- TiGeO₄ (space group I4̄m2), under biaxial strain of -3.6% in the (110) plane, other dimensions fixed: PBEsol+U computed minimum direct band gap 2.979 eV